Calculated properties

quaternary Heusler CoMnNiSn / phonons alone in PBEsol, with the spins held in order, at 300 K / phonon-limited electron mean free path at 300 K: 15.1 nm / electron-phonon resistivity ρ_e-ph at T = 300 K: 8.50 μΩ-cm